Calculated properties

According to rev-vdW-DF2//r2SCAN+rVV10, adsorbed AlCl3 on hydroxylated alpha-Al2O3(0001), 15.3 bridging OH/nm² (0.73 intact molecules per nm²) (remark: not checked against measurements) has an E_ads (vs. ½ Al2Cl6) of -1.73 eV.
According to rev-vdW-DF2 on r2SCAN+rVV10 geometries, one Ne atom on free-standing monolayer h-BN with a divacancy (remark: r2SCAN+rVV10 missed its lab check on the few such cases measured) has an adsorption energy E_ads in the physisorbed state (negative when bound) of -0.035 eV and an adsorption energy in the well inside the pore (vs. free gas, negative if bound) of -0.036 eV.
According to rev-vdW-DF2 on r2SCAN+rVV10 geometries, an isolated Ne atom on unsupported monolayer WS2 (1H phase) with one upper-surface S vacancy (remark: r2SCAN+rVV10 missed its lab check on the few such cases measured) has an adsorption energy (in its physisorption well on the upper side, negative if bound) of -0.061 eV.
At the BEEF-vdW on rescaled rev-vdW-DF2 geometries level, atomic O on the Si-terminated Mo3Si(110) surface (1.5 O atoms/nm², most stable site) (remark: the same calculation in rev-vdW-DF2 missed its lab check on pure metals) shows an E_ads(O) vs. H2O(g) − H2(g) (exothermic if < 0) of -0.55 eV.
According to RPBE-D3//r2SCAN+rVV10, AlMe2Cl adsorbed on α-quartz SiO2(0001) with 9.7 F per nm² (0.70 intact molecules per nm²) (remark: not checked against measurements; at best metastable, as a reacted form is lower in r2SCAN+rVV10) has an adsorption energy relative to ½ [AlMe2Cl]2 of 0.21 eV.
According to vdW-DF2, adsorbed TMA on clean tungsten (110) (0.88 intact molecules per nm²) (remark: the same calculation in r2SCAN+rVV10 missed its lab check; at best metastable, as a reacted form is lower in r2SCAN+rVV10) has a binding energy relative to ½ Al2Me6(g) (negative = more stable than the free dimer) of -0.60 eV.
At the BEEF-vdW on rescaled rev-vdW-DF2 geometries level, N(ads) on the Rh (111) facet (nitrogen coverage of 1.8 nm⁻², most stable position) (remark: the same calculation in rev-vdW-DF2 missed its lab check on pure metals) shows an Ead of N with μ_N = E(NH3) − (3/2) E(H2) (gas-phase molecules, negative if exothermic) of 0.55 eV.
At the r2SCAN+rVV10 on rescaled rev-vdW-DF2 geometries level, atomic C on the Al/Ni-terminated NiAl(110) surface (1.4 C atoms/nm², most stable site) (remark: the same calculation in rev-vdW-DF2 missed its lab check on pure metals) shows a C adatom binding energy (gas reference: CH4 − 2 H2, exothermic negative) of 2.19 eV.
According to rev-vdW-DF2 on r2SCAN+rVV10 geometries, one Ar atom on free-standing monolayer 1H-MoS2 with one Mo vacancy (remark: r2SCAN+rVV10 missed its lab check on the few such cases measured) has an adsorption energy E_ads in the physisorbed state (negative when bound) of -0.086 eV.
According to r2SCAN+rVV10, the reaction InCl(g) → InCl* (adsorption of a growth species) on hydrogen-terminated (001) surface of InP with 2×2 periodicity (one H on each dimer, 1.39 nm² cell) (remark: not checked against measurements) has an adsorption energy (negative if bound) of -1.07 eV.
At the r2SCAN+rVV10 level, one H2 molecule on free-standing monolayer 1H-WSe2 with one Se vacancy in the upper face (remark: r2SCAN+rVV10 missed its lab check on the few such cases measured; the molecule can also react with the sheet) shows an adsorption energy (in its physisorption well on the upper side, negative if bound) of -0.076 eV.
At the rev-vdW-DF2 on r2SCAN+rVV10 geometries level, one He atom on free-standing monolayer 1H-MoS2 with one Mo vacancy (remark: r2SCAN+rVV10 missed its lab check on the few such cases measured) shows an adsorption energy E_ads in the physisorbed state (negative when bound) of -0.016 eV and an adsorption energy in the well inside the pore (vs. free gas, negative if bound) of 0.73 eV.
According to RPBE//r2SCAN+rVV10, the reaction GaCl(g) → GaCl* (adsorption of a growth species) on clean GaP(001)-2×4 with mixed dimers (2.36 nm² surface cell) (remark: not checked against measurements; a bond of the slab itself opens) has an adsorption energy (negative if bound) of -0.52 eV.
At the ωB97M-V//r2SCAN+rVV10 level, AlMe2Cl adsorbed on bare monoclinic HfO2(-111) (coverage 0.76 per nm², intact) (remark: not checked against measurements) shows an adsorption energy relative to ½ [AlMe2Cl]2 of -2.31 eV.
According to rev-vdW-DF2//r2SCAN+rVV10, AlCl3 on the fluorinated (0001) surface of wurtzite ZnO, bridging F density 5.6 nm⁻² (0.92 intact molecules per nm²) (remark: not checked against measurements; partly dissociated, with a bond stretched by over 18%; the slab has an unscreened polarization field; at best metastable, as a reacted form is lower in r2SCAN+rVV10; a bond of the surface opens) has an E_ads (vs. ½ Al2Cl6) of -2.62 eV.
At the rev-vdW-DF2 on r2SCAN+rVV10 geometries level, one H2 molecule on free-standing monolayer h-BN with a divacancy (remark: r2SCAN+rVV10 missed its lab check on the few such cases measured; the molecule can also react with the sheet) shows an adsorption energy E_ads in the physisorbed state (negative when bound) of -0.059 eV.
According to rev-vdW-DF2//r2SCAN+rVV10, the reaction GaCH3(g) → GaCH3* (adsorption of a growth species) on AlAs(110) clean surface (surface cell area 1.36 nm²) (remark: not checked against measurements) has an energy change on adsorption ΔE of -1.67 eV.
According to rev-vdW-DF2, the P adatom on the Si-terminated CoSi2(111) surface (phosphorus coverage of 2.0 nm⁻², most stable position) (remark: this method missed its lab check on pure metals; the thin clean slab is slightly more stable with its upper planes slid) has an Ead of P with μ_P = E(PH3) − (3/2) E(H2) (gas-phase molecules, negative if exothermic) of -0.63 eV.
According to RPBE-D3//r2SCAN+rVV10, AlCl3 on β-Si3N4(0001) terminated by 6.0 Si-H plus 6.0 NH per nm² (0.67 intact molecules per nm²) (remark: not checked against measurements) has an E_ads (vs. ½ Al2Cl6) of -0.94 eV.
According to ωB97M-V//r2SCAN+rVV10, AlCl3 adsorbed on GaN(10-10) carrying a single NH2 on every top-layer Ga and a single H on every top-layer N (1.01 intact molecules per nm²) (remark: not checked against measurements) has an E_ads (vs. ½ Al2Cl6) of -2.15 eV.
At the RPBE on rescaled rev-vdW-DF2 geometries level, atomic O on the Cu(111) surface (2.0 O atoms/nm², most stable site) (remark: the same calculation in rev-vdW-DF2 missed its lab check on pure metals) shows an E_ads(O) vs. H2O(g) − H2(g) (exothermic if < 0) of 0.98 eV.
According to r2SCAN+rVV10 on rescaled rev-vdW-DF2 geometries, atomic Cl on the stepped Ir(211) surface (chlorine coverage of 1.4 nm⁻², most stable position) (remark: the same calculation in rev-vdW-DF2 missed its lab check on pure metals) has an adsorption energy (Cl taken from gaseous HCl minus ½ H2, negative if exothermic) of -1.83 eV.
At the r2SCAN+rVV10 level, an individual H2O molecule on an unsupported graphene monolayer containing a single-ring six-vacancy cluster with 6 N_C substitutions on its rim (remark: r2SCAN+rVV10 missed its lab check on the few such cases measured) shows an adsorption energy E_ads in the physisorbed state (negative when bound) of -0.600 eV and a diffusion barrier through the sheet, starting from the physisorption site of 0.45 eV.
At the r2SCAN+rVV10 level, AlMe2Cl adsorbed on bare Si0.5Ge0.5(100), with buckled dimers (p(2×2)) (coverage 0.82 per nm², intact) (remark: this method missed its lab check; one random arrangement of the alloy; at best metastable, as a reacted form is lower in r2SCAN+rVV10) shows an adsorption energy relative to ½ [AlMe2Cl]2 of -1.11 eV.